Calculated properties

[SevenNet-l3i5+D3(BJ) (machine-learned potential)] Mg2CdO3 (P2/m): volume = 10.8 Å³ per atom
[OFR2] tetragonal Mg3BN3 (P4/mmm, no. 123), Hg_B, 1 in 8 (remark: doubtful: it includes the strain energy of another functional's geometry): substitution energy E_sub = 4.47 eV
[HISS] tetragonal MnPd5As (P4/mmm, no. 123), Si_As, 1 in 4: D(E) averaged from about 0.4 eV below to about 0.4 eV above EF = 0.227 states/eV per atom, spin polarization around the Fermi energy = 13.96 %, total magnetic moment per cell = 18.82 Bohr magnetons, largest atomic spin magnetic moment = 4.609 Bohr magnetons
[HSE06] hexagonal Y2IrGa3 (P6_3/mmc, no. 194), Al_Ga, 1 in 18: D(E) averaged from about 0.4 eV below to about 0.4 eV above EF = 0.234 states/eV per atom